r²SCAN gives Ti2Ge3Si (Pmma, #51) an electric field gradient V_zz at Si of -3.47 ×10²¹ V/m² and a silicon electric field gradient (EFG) asymmetry parameter of 0.02.
r²SCAN predicts that CaRhIrSn2 (P4/nmm) has an Im ε_inter at ħω = 3 eV of 8.1 and an Im ε_inter at ħω = 5 eV of 5.6.
r²SCAN gives Ti3CuAl2N (Fd-3m, #227) a wavelength of the dip in reflectivity of 410 nm and a dip reflectance of 43 %.
r²SCAN predicts that LaMn4Al8 (I4/mmm, #139) has a volume per atom of 16.2 Å3/atom.